Calculated properties

According to optB88-vdW, a neutral P vacancy (site 3 of 3) in TaNb3AsP3 (space group Cm) (24-atom cell) has an electronic density of states near the Fermi level (within about 0.4 eV) of 0.441 states/eV per atom.
At the r2SCAN+rVV10 level, GaAlSb2 (space group Cm) (remark: doubtful: the cells may differ in a second way, such as a distortion that only some of them made, so their differences needn't come from the stated change) shows an electronic density of states near the Fermi level (within about 0.4 eV) of 0.347 states/eV per atom.
At the DFT-PBEsol level, a neutral C vacancy in HfTiC2 (space group R-3m) (28-atom cell) shows an electronic density of states near the Fermi level (within about 0.4 eV) of 0.210 states/eV per atom.
At the DFT-PBEsol level, Pt2Pd2AlZn3 (space group Fmm2) shows an electronic density of states near the Fermi level (within about 0.4 eV) of 0.238 states/eV per atom and a ΔE_mix vs. Pmmm PtPdZn2 and Pmmm PtPdAl2 of -21.69 meV/atom.
At the SCAN level, As at the Te position (AsTe) (site 2 of 4) in 1T'-MoTe2 (12.5% As) shows an electronic density of states near the Fermi level (within about 0.4 eV) of 0.348 states/eV per atom.
At the DFT-PBE level, Ta2Nb4C3N3 (space group P3m1) shows an electronic density of states near the Fermi level (within about 0.4 eV) of 0.392 states/eV per atom.
At the TPSS level, MoSi2-type Hf2Cu (space group I4/mmm) shows an electronic density of states near the Fermi level (within about 0.4 eV) of 0.548 states/eV per atom.
According to DFT-r2SCAN, CuTi2S4 (space group I41/amd) (remark: doubtful) has an electronic density of states near the Fermi level (within about 0.4 eV) of 0.443 states/eV per atom.